Calculated properties

Compound  Case  Functional  Remark  Result
CH3N(CH)CH2_ads on nickel (111)  -  r2SCAN+rVV10//rev-vdW-DF2  the same calculation in rev-vdW-DF2 missed its lab check  formation energy referenced to gas-phase CH4, NH3 and H2 3.35 eV
an O vacancy near the interface of SiO2 on 4H-SiC(11-20)  2.0 Å into the amorphous SiO2 from interface 1, at a site bonded to 2 Si, Fermi level at the VBM of 4H-SiC, against O2 molecules  HISS  one site in one model; not checked against measurements  formation energy for a defect charge of +2 5.41 eV; formation energy for a defect charge of +1 5.56 eV; formation energy for a defect charge of 0 5.75 eV
single Cl-for-O substitution in an amorphous oxide with cation composition In:Ga:Zn = 1:3:6  fourfold O site in the pristine host with Ga at 1.84 Å and Zn at 1.99, 2.01 and 2.07 Å, EF = EC, ½Cl2 and ½O2 as references  DD-PBE0  a learned potential made the glass; not checked against measurements; one site in one model  energy of formation for charge state +1 2.31 eV; energy of formation for charge state -1 2.70 eV
SiH2(ads) on CoSi(100) with Co/Si termination  -  RPBE//rev-vdW-DF2  the same calculation in rev-vdW-DF2 missed its lab check  formation energy w.r.t. SiH4(g) + H2(g) -0.47 eV
Cl on O's site in amorphous InGaZnO4 of low density (4.75 g/cm³)  at an O site originally bonded to Ga at 1.83 Å, Zn at 2.00 Å, In at 2.06 Å, Fermi level at the conduction band minimum, against ½Cl2 and ½O2  HSE  a learned potential made the glass; not checked against measurements; one site in one model; the ion has left its site, so it's more like an interstitial near a neutral vacancy  energy of formation for charge state -1 2.24 eV
Cp adsorbed on Sc/Si-terminated ScSi(010) (axes c < a < b)  -  r2SCAN+rVV10//rev-vdW-DF2  the same calculation in rev-vdW-DF2 missed its lab check  formation energy w.r.t. CH4(g) + H2(g) 4.65 eV
RhO(MeCp) adsorbed on Rh(111)  -  RPBE//rev-vdW-DF2  the same calculation in rev-vdW-DF2 missed its lab check  E_f (vs. Rh(s), CH4(g), H2O(g), H2(g)) 7.83 eV
interstitial H in amorphous In-Ga-Zn oxide (In:Ga:Zn = 1:3:2)  mean over sites, Fermi level at the conduction band minimum, against ½H2  DD-PBE0  a learned potential made the glass; not checked against measurements; some of its traps are shallow in r2SCAN, and may ionise in a larger cell  energy of formation for charge state -1 0.05 eV
SiBr adsorbed on Si-terminated C49-TiSi2(021) (axes a < c < b)  -  rev-vdW-DF2  this method missed its lab check  formation energy referenced to gas-phase SiH4, HBr and H2 -1.60 eV
CH3C(CH2)O(ads) on TiN(100) with N/Ti termination  -  r2SCAN+rVV10//rev-vdW-DF2  the same calculation in rev-vdW-DF2 missed its lab check  formation energy referenced to gas-phase CH4, H2O and H2 1.82 eV
Ru(PF3)3_ads on ruthenium (0001)  -  rev-vdW-DF2  this method missed its lab check; some starts fell apart, so it may be short-lived  E_f (vs. Ru(s), HF(g), PH3(g), H2(g)) -7.51 eV
adsorbed SiH2Cl on silicon-terminated MoSi2(10-11) (hexagonal polymorph)  -  r2SCAN+rVV10//rev-vdW-DF2  the same calculation in rev-vdW-DF2 missed its lab check; a pose with a barely broken bond is lower; some starts fell apart, so it may be short-lived  formation energy referenced to gas-phase SiH4, HCl and H2 -1.61 eV
CH3C(C)CH2 adsorbed on Si-terminated TaSi2(10-12)  -  rev-vdW-DF2  this method missed its lab check; the surface itself rearranges  formation energy w.r.t. CH4(g) + H2(g) 3.00 eV
CCHC/HfSi(210) adsorption system (Si-terminated surface, crystal axes chosen so that b < c < a)  -  r2SCAN+rVV10//rev-vdW-DF2  the same calculation in rev-vdW-DF2 missed its lab check  formation energy w.r.t. CH4(g) + H2(g) 4.61 eV
cyclic CCHCH(O)CHCHCH adsorbed on the Mo(110) surface  -  optB88-vdW//rev-vdW-DF2  the same calculation in rev-vdW-DF2 missed its lab check; some starts fell apart, so it may be short-lived  formation energy referenced to gas-phase H2O, CH4 and H2 4.35 eV
CHCC adsorbed on Al/Ir-terminated IrAl(110)  -  RPBE//rev-vdW-DF2  the same calculation in rev-vdW-DF2 missed its lab check  formation energy w.r.t. CH4(g) + H2(g) 6.17 eV
CH2N(CH)CH2_ads on platinum (111)  -  rev-vdW-DF2  this method missed its lab check  formation energy referenced to gas-phase CH4, NH3 and H2 3.30 eV
vacant O site near the boundary between HfO2/SiO2 and a Si0.75Ge0.25(001) layer constrained to the in-plane Si lattice constant  2.2 Å into the amorphous SiO2 from interface 1, the upper (001) face of Si0.75Ge0.25 against SiO2, at a site bonded to 2 Si, Fermi level at the VBM of Si0.75Ge0.25, against O2 molecules  HSE  one site in one model; not checked against measurements  formation energy for a defect charge of 0 5.47 eV
an O vacancy in amorphous In-Zn oxide (In:Zn = 1:5)  mean over 4 sites with 1 In + 3 Zn around the O site, Fermi level at the conduction band minimum, against ½O2  HSE  a learned potential made the glass; not checked against measurements  energy of formation for charge state +2 2.82 eV
interstitial fluorine in amorphous indium gallium zinc oxide (In:Ga:Zn = 4:1:1)  mean across sites, EF at CBM, reservoir ½F2  HSE06 (relaxed in HSE06)  a learned potential made the glass; not checked against measurements  energy of formation for charge state -1 -2.96 eV
cyclo[CH2CH2CH2CHCHCH] adsorbed on Si-terminated tetragonal WSi2(112)  -  rev-vdW-DF2  this method missed its lab check  formation energy w.r.t. CH4(g) + H2(g) 4.32 eV
hydrogen interstitial (H_i) in the vicinity of the monolayer MoS2/a-HfO2 interface  0.3 Å into the monolayer MoS2 from interface 1, bonded to 1 O at charge +1, bonded to 1 Hf at charge -1, Fermi level at the VBM of monolayer MoS2, against H2 molecules  r2SCAN+rVV10  one site in one model; not checked against measurements  formation energy for a defect charge of +1 -2.14 eV; formation energy for a defect charge of 0 1.46 eV
atomic H adsorbed on Ni/Si-terminated NiSi(111) precovered with 1.9 acac per nm²  1.54 nm² cell, acac: acetylacetonate  RPBE//rev-vdW-DF2  the same calculation in rev-vdW-DF2 missed its lab check on clean surfaces  ΔE_form, H2(g) reference -0.50 eV
CHCCHCCH(ads) on CoAl(110) with Al/Co termination  -  RPBE//rev-vdW-DF2  the same calculation in rev-vdW-DF2 missed its lab check  formation energy w.r.t. CH4(g) + H2(g) 6.99 eV